{"compound": "barium fluoride (111) (Fm-3m)/barium metasilicate (001) (P2_12_12_1)", "method": "r²SCAN+rVV10", "W_sep [J/m^2]": 0.476, "shortest distance across the interface [Å]": 2.60, "interfacial dipole shift [eV]": 0.534}
{"compound": "P42/mnm FeGa3(001) on Pa-3 RuSe2(100)", "method": "r²SCAN+rVV10", "W_sep [J/m^2]": 1.94, "shortest distance across the interface [Å]": 2.33, "interfacial dipole shift [eV]": -0.977}
{"compound": "bilayer GeBi2Te4", "method": "r²SCAN+rVV10", "remark": "this method failed a lab check: work of separation", "work of separation W_sep [J/m^2]": 0.311}
{"compound": "lithium oxide (111)/silver(001) interface", "method": "r²SCAN+rVV10", "remark": "this method failed a lab check: a work of adhesion's change between two substrates", "W_sep [J/m^2]": 0.660, "adhesion work (no more than twice the surface energy of the metal) [J/m^2]": 0.665, "wetting angle [°]": 119}